Calculated properties

Calculations on a La2O(110) slab (space group P4/mmm, no. 123) (d_slab = 12.8 Å) with r2SCAN yield an average nearest-neighbor distance of 2.537 Å, a separation of the film's two opposite outermost atomic planes of 10.63 Å and a shortest nearest-neighbor distance of 2.430 Å.

With PBEsol, we obtain for an Ir-for-In substitution in NaCl-type indium phosphide (x_Ir = 6.25%) a density of states N(E) averaged over approximately E_F ± 0.4 eV of 0.450 states/eV per atom.

Calculations on Sn substituting for Nb in A15 Nb3Ge (space group Pm-3n) (1 in 24) with LDA (remark: doubtful: it includes the strain energy of another functional's geometry) yield a substitutional energy of 0.20 eV.

Calculations on neutral Ga on the P site (site 1 of 2) in Al3Ga3N4P2 (space group P3m1, no. 156) (36-atom host supercell) with LDA yield a density of states N(E) averaged over approximately E_F ± 0.4 eV of 0.088 states/eV per atom.

With r2SCAN, we obtain for a neutral Pt vacancy defect (next to 12 Pt) in AlPt7 (space group Fm-3m, no. 225) (32-atom host supercell) a density of states N(E) averaged over approximately E_F ± 0.4 eV of 0.987 states/eV per atom.

Calculations on Ag3Sc2 (space group I4/mmm, no. 139) with MACE-MPA-0 (machine-learned potential) yield a mean atomic volume of 19.7 Å^3/atom.

Calculations on a BiAsS3(001) slab (space group Pnma, no. 62) (d_slab = 6.5 Å) with HSE06 yield a computed bandgap of 1.69 eV.

With SG4, we obtain for Zn substituting for Au (site 6 of 7) in Au13Cu2 (space group P-1) (1 in 26) (remark: doubtful: it includes the strain energy of another functional's geometry) a substitutional energy of -0.60 eV.

With PBEsol, we obtain for a Pt4La3Ge2(010) slab (space group C2/m, no. 12) (d_slab = 4.3 Å) a WF of 3.35 eV.

With r2SCAN, we obtain for a β-silver gallium oxide(100) slab (d_slab = 10.9 Å) an average nearest-neighbor distance of 1.916 Å, a separation of the film's two opposite outermost atomic planes of 9.761 Å and a shortest nearest-neighbor distance of 1.775 Å.

With r2SCAN, we obtain for a (110) slab of calcium stannate (≈12-Å-thick layer with the outermost Ca substituted by Sr, indices in the ordered crystal's lattice basis) (remark: doubtful: the cells may differ in a second way, such as a distortion that only some of them made, so their differences needn't come from the stated change) an E_vac − E_VBM of 5.28 eV.

Calculations on the (10-10) surface of Mn5Co (space group P-62m) (14.7 Å film) with vdW-DF3-opt2 yield a density of states N(E) averaged over approximately E_F ± 0.2 eV of 1.341 states/eV per atom.

Calculations on MoTi3Hf2Si4 (space group Pm, no. 6) with r2SCAN yield an avg. distance from Hf to its 4 NNs of 2.673 Å and an avg. distance from Ti to its 4 NNs of 2.606 Å.

Calculations on SnSc2Mg (space group P4/mmm, no. 123) with r2SCAN yield a density of states N(E) averaged over approximately E_F ± 0.4 eV of 0.905 states/eV per atom.

With r2SCAN, we obtain for a neutral Nb vacancy defect in Zn2NbTi (space group P4/mmm, no. 123) (32-atom host supercell) a density of states N(E) averaged over approximately E_F ± 0.4 eV of 0.705 states/eV per atom.

Calculations on Nb substituting for Ti in Ti3Ag3S8 (space group R-3m) (1 in 6) with r2SCAN yield a substitutional energy of 0.94 eV.